Computed values

- rhombohedral Au<sub>2</sub>CuSn (space group #160), Pt incorporated on the Au sublattice (PtAu) (10-fold site), substituted fraction x = 1/16: DFT (r2SCAN) substitution energy -0.57 eV
- LaYPd5Ga2 (space group P4/mmm), Si substituting for Ga, 1 in 8: SG4 (remark: doubtful: it includes the strain energy of another functional's geometry) substitution energy -0.67 eV
- monoclinic Pd<sub>7</sub>InSb<sub>2</sub>As<sub>2</sub> (space group #12), Ga incorporated on the As sublattice (GaAs), substituted fraction x = 1/8: MACE-MPA-0 (machine-learned potential) substitution energy 0.17 eV
- rhombohedral SnGe<sub>3</sub>Si<sub>10</sub> (space group #160), Sb incorporated on the Ge sublattice (SbGe) (site 2 of 3), substituted fraction x = 1/9: optB88-vdW (remark: doubtful: it includes the strain energy of another functional's geometry) substitution energy 1.25 eV
- NiAs-type TiSe, Re incorporated on the Ti sublattice (ReTi), substituted fraction x = 1/18: DFT-PBEsol substitution energy 3.59 eV
- orthorhombic perovskite ScAlO<sub>3</sub>, As incorporated on the Sc sublattice (AsSc), substituted fraction x = 1/8: DFT (r2SCAN) (remark: doubtful: it includes the strain energy of another functional's geometry) substitution energy 7.71 eV
- monoclinic LaY<sub>2</sub>Ni<sub>9</sub> (space group #12), Co incorporated on the Ni sublattice (CoNi) (site 3 of 3), substituted fraction x = 1/27: hybrid DFT (HSE06) (remark: doubtful: the cells may be in different spin or electronic states, so their differences needn't come from the stated change) substitution energy -3.23 eV
- Cu3Au-type TiPt<sub>3</sub>, Au incorporated on the Ti sublattice (AuTi), substituted fraction x = 1/8: PET-OMat-S (machine-learned potential) substitution energy 2.67 eV
- tetragonal KNbO<sub>3</sub> (space group #99), S incorporated on the O sublattice (SO) (next to 2 Nb), substituted fraction x = 1/24: r²SCAN+D3(BJ)-ATM substitution energy 4.17 eV
- monoclinic AgBiF<sub>5</sub> (space group #15), Cu incorporated on the Ag sublattice (CuAg), substituted fraction x = 1/4: hybrid DFT (HSE06) (remark: doubtful: the cells may be in different spin or electronic states, so their differences needn't come from the stated change) substitution energy -3.70 eV
- hexagonal LaAuSb (space group #194), Sn incorporated on the Sb sublattice (SnSb), substituted fraction x = 1/12: BLYP (remark: doubtful: it includes the strain energy of another functional's geometry) substitution energy 0.60 eV
- rhombohedral Ca<sub>4</sub>IrO<sub>6</sub> (space group #167), Mo incorporated on the Ir sublattice (MoIr), substituted fraction x = 1/4: DFT (r2SCAN) (remark: doubtful) substitution energy -4.24 eV
- orthorhombic Si<sub>3</sub>CGe<sub>2</sub> (space group #20), Sn incorporated on the C sublattice (SnC), substituted fraction x = 1/4: optB86b-vdW (remark: doubtful: it includes the strain energy of another functional's geometry) substitution energy 1.33 eV
- orthorhombic Fe<sub>2</sub>Co<sub>5</sub>Ge (space group #55), Si incorporated on the Ge sublattice (SiGe), substituted fraction x = 1/4: DFT-PBEsol substitution energy -0.89 eV
- Nb<sub>2</sub>AlC MAX phase (space group #194), Pt incorporated on the Al sublattice (PtAl), substituted fraction x = 1/8: hybrid DFT (HSE06) (remark: doubtful) substitution energy 0.10 eV
- rock-salt InAs (space group Fm-3m), Li substituting for In, 1 in 16: hybrid DFT (HSE06) (remark: doubtful) substitution energy -0.15 eV